First-principles data

- TaPt6Ga (P4/mmm): PET-MAD-S 1.6 (machine-learned potential) bulk elastic modulus 196 GPa
- monoclinic Mo$_{3}$Se$_{2}$S$_{2}$ (C2/m): r2SCAN ΔH$_{f}$ -0.60 eV/atom